## hexagonal Ca6RhAu2 (#189)
DFT-r2SCAN results
g(E_F): 0.39 per eV per atom

## orthorhombic MoNi2Rh (#62)
DFT-r2SCAN results
g(E_F): 0.68 per eV per atom